DFT-r2SCAN gives neutral V_Ca in CaSc2SiN4 [Cmcm] (48-atom supercell, referenced to the pure elements) a defect formation enthalpy ΔHf of 6.16 eV.
MACE-MPA-0 (machine-learned potential) gives MnZn4Ga8 [Immm] an enthalpy of formation of -0.03 eV/atom.
HSEsol gives a (10-10) slab of barium iridate [P6_3mc] (14.8 Å slab) a vacuum work function of 3.49 eV.
DFT-HSE06 predicts that a (10-10)-cut slab of Ti6Bi2P (thickness t ≈ 12 Å (ordered-cell indices), Sc substitution at the outermost Ti sites) (remark: doubtful) has a vacuum work function of 3.52 eV.
DFT-PBEsol gives Rh_Co (site 2 of 4) in TaNb2MoCo8 [P3m1] (1 in every 24 substituted) (remark: doubtful) a net spin magnetization integrated over the cell of 4.954 Bohr magnetons.
DFT-r2SCAN predicts that Mn2AlCoC4 [C2] (remark: doubtful) has a volume of 10.6 Å^3/atom.
DFT-HSE06 gives In4GaAl3N8 [Cm] a calculated largest energy gap near the Fermi level of 1.942 eV and a calculated highest occupied to lowest unoccupied eigenvalue gap of 1.942 eV.
DFT-r2SCAN gives neutral Si_C (next to 1 Si and 3 Ti) in TiSi2C3 [P3m1] (54-site supercell) a mean radial displacement of the defect's first coordination shell (positive outward) of 0.328 Å and a max. displacement of host atoms of 0.355 Å.
DFT-PBEsol predicts that V2W [C2/m] has a calculated VBM–CBM gap of 0.00 eV.
r2SCAN+SOC gives LaTi7Ni4 [Cm] (closely spaced dopants) (remark: doubtful: it includes the strain energy of another functional's geometry) an energy change ΔE on forming the pair from isolated defects of -0.880 eV.
DFT-HSE06 predicts that a (110) slab of RbAgC2 [P4/mmm] (12.6 Å slab) has an E_vac − E_VBM of 5.68 eV.
DFT-HSE06 gives K3Na3AsP2H3 [R3] a calculated VBM–CBM gap of 1.68 eV.